Task: estimate the hybrid DFT (HSE06) result for the (110) surface of WO2 (Fm-3m) (3.5 Å film).
Answer: calculated band gap 0.00 eV